Calculated properties

BGaN₂ (P3m1), +1% (0001) biaxial strain
functional: LDA
mean atomic volume: 8.6 Å³/atom